{"compound": "Pt-Sn compound PtSn", "space_group": "Pnma", "method": "r2SCAN meta-GGA", "n(Pt 5d) per atom summed over filled states": 9.1, "centroid of the occupied Pt 5d PDOS (EF = 0) [eV]": -3.92, "n(Sn 5s) per atom summed over filled states": 1.5, "centroid of the occupied Sn 5s PDOS (EF = 0) [eV]": -8.08, "n(Sn 5p) per atom summed over filled states": 2.6, "centroid of the occupied Sn 5p PDOS (EF = 0) [eV]": -4.26}
{"compound": "La-Ni-Sn compound La2Ni2Sn", "space_group": "C2/c", "method": "r2SCAN meta-GGA", "n(La 5d) per atom summed over filled states": 2.3, "centroid of the occupied La 5d PDOS (EF = 0) [eV]": -2.28, "n(La 4f) per atom summed over filled states": 0.2, "centroid of the occupied La 4f PDOS (EF = 0) [eV]": -1.54, "n(Ni 3d) per atom summed over filled states": 8.9, "centroid of the occupied Ni 3d PDOS (EF = 0) [eV]": -1.79}
{"compound": "scandium manganese ruthenium carbide ScMnRu2C", "space_group": "P4/mmm", "method": "r2SCAN meta-GGA", "n(Sc 3d) per atom summed over filled states": 1.7, "centroid of the occupied Sc 3d PDOS (EF = 0) [eV]": -2.24, "n(Mn 3d) per atom summed over filled states": 5.6, "centroid of the occupied Mn 3d PDOS (EF = 0) [eV]": -2.59, "n(Ru 4d) per atom summed over filled states": 7.2, "centroid of the occupied Ru 4d PDOS (EF = 0) [eV]": -2.42}
{"compound": "lithium actinium tungsten oxide LiAc2WO6", "space_group": "P21/c", "method": "r2SCAN+U", "n(Ac 6d) per atom summed over filled states": 1.1, "occupied Ac 6d band center relative to the valence band maximum [eV]": -4.69, "n(Ac 5f) per atom summed over filled states": 0.4, "occupied Ac 5f band center relative to the valence band maximum [eV]": -4.12, "n(W 5d) per atom summed over filled states": 3.2, "occupied W 5d band center relative to the valence band maximum [eV]": -5.29}
{"compound": "Ba3Pd2Cu", "space_group": "Pnma", "method": "r2SCAN meta-GGA", "n(Ba 5p) per atom summed over filled states": 6.0, "centroid of the occupied Ba 5p PDOS (EF = 0) [eV]": -14.14, "n(Pd 4d) per atom summed over filled states": 9.7, "centroid of the occupied Pd 4d PDOS (EF = 0) [eV]": -2.70, "n(Cu 3d) per atom summed over filled states": 9.8, "centroid of the occupied Cu 3d PDOS (EF = 0) [eV]": -2.75}
{"compound": "Pt2TaAl", "space_group": "P4/mmm", "method": "r2SCAN meta-GGA", "n(Pt 5d) per atom summed over filled states": 9.0, "centroid of the occupied Pt 5d PDOS (EF = 0) [eV]": -4.68, "n(Ta 5d) per atom summed over filled states": 4.0, "centroid of the occupied Ta 5d PDOS (EF = 0) [eV]": -2.92, "n(Al 3p) per atom summed over filled states": 2.3, "centroid of the occupied Al 3p PDOS (EF = 0) [eV]": -5.52}
{"compound": "Li-Au compound Li2Au", "space_group": "Pnma", "method": "r2SCAN meta-GGA", "n(Au 5d) per atom summed over filled states": 9.8, "centroid of the occupied Au 5d PDOS (EF = 0) [eV]": -4.62}
{"compound": "strontium silver aluminum germanide Sr2Ag3AlGe4", "space_group": "P-4m2", "method": "r2SCAN meta-GGA", "n(Ge 4p) per atom summed over filled states": 3.3, "centroid of the occupied Ge 4p PDOS (EF = 0) [eV]": -2.75}
{"compound": "scandium vanadium ruthenium silicide Sc2VRu5Si2", "space_group": "P4/mbm", "method": "r2SCAN meta-GGA", "n(Si 3p) per atom summed over filled states": 2.7, "centroid of the occupied Si 3p PDOS (EF = 0) [eV]": -4.29}
{"compound": "Ba(ClO3)2·H2O", "space_group": "C2/c", "method": "r2SCAN meta-GGA", "n(Ba 5p) per atom summed over filled states": 6.0, "occupied Ba 5p band center relative to the valence band maximum [eV]": -10.10, "n(H 1s) per atom summed over filled states": 0.4, "occupied H 1s band center relative to the valence band maximum [eV]": -6.39, "n(Cl 3p) per atom summed over filled states": 2.4, "occupied Cl 3p band center relative to the valence band maximum [eV]": -6.69}
{"compound": "K3Mn2I2Cl5", "space_group": "I4/mmm", "method": "r2SCAN+U+rVV10", "n(K 3p) per atom summed over filled states": 6.0, "occupied K 3p band center relative to the valence band maximum [eV]": -12.48, "n(Mn 3d) per atom summed over filled states": 5.2, "occupied Mn 3d band center relative to the valence band maximum [eV]": -3.02, "n(I 5p) per atom summed over filled states": 5.7, "occupied I 5p band center relative to the valence band maximum [eV]": -0.75}
{"compound": "C11H14BrKN4O2Pt", "space_group": "C2/m", "method": "r2SCAN+rVV10", "n(O 2p) per atom summed over filled states": 4.8, "occupied O 2p band center relative to the valence band maximum [eV]": -3.09, "n(N 2p) per atom summed over filled states": 3.0, "occupied N 2p band center relative to the valence band maximum [eV]": -6.53, "n(H 1s) per atom summed over filled states": 0.7, "occupied H 1s band center relative to the valence band maximum [eV]": -6.54}
{"compound": "LaRh3BAs", "space_group": "Cmcm", "method": "r2SCAN meta-GGA", "n(B 2p) per atom summed over filled states": 2.3, "centroid of the occupied B 2p PDOS (EF = 0) [eV]": -4.80, "n(As 4s) per atom summed over filled states": 1.5, "centroid of the occupied As 4s PDOS (EF = 0) [eV]": -12.33, "n(As 4p) per atom summed over filled states": 3.4, "centroid of the occupied As 4p PDOS (EF = 0) [eV]": -4.56}
{"compound": "PbYCuO3", "space_group": "Cmcm", "method": "r2SCAN meta-GGA", "n(Cu 3d) per atom summed over filled states": 9.5, "occupied Cu 3d band center relative to the valence band maximum [eV]": -1.52, "n(O 2p) per atom summed over filled states": 5.0, "occupied O 2p band center relative to the valence band maximum [eV]": -3.09}
{"compound": "cesium potassium molybdenum fluoride CsKMoF6", "space_group": "P-31c", "method": "r2SCAN+U", "n(Cs 5p) per atom summed over filled states": 6.0, "occupied Cs 5p band center relative to the valence band maximum [eV]": -6.85, "n(K 3p) per atom summed over filled states": 6.0, "occupied K 3p band center relative to the valence band maximum [eV]": -12.09, "n(Mo 4d) per atom summed over filled states": 3.4, "occupied Mo 4d band center relative to the valence band maximum [eV]": -3.79}
{"compound": "indium aluminum selenide InAlSe3", "space_group": "Cmc21", "method": "r2SCAN+rVV10", "n(In 5s) per atom summed over filled states": 1.0, "occupied In 5s band center relative to the valence band maximum [eV]": -5.55, "n(In 5p) per atom summed over filled states": 1.6, "n(Al 3p) per atom summed over filled states": 1.6, "n(Se 4p) per atom summed over filled states": 4.6, "occupied Se 4p band center relative to the valence band maximum [eV]": -2.02}